* Pt₂PbGa₂ in P6₃/mmc: DFT (LDA) (remark: doubtful: it includes the strain energy of another functional's geometry) formation enthalpy -0.45 eV atom⁻¹
* CoNiSi2 in Pmc21: DFT-PBEsol volume per atom 11.6 Å3/atom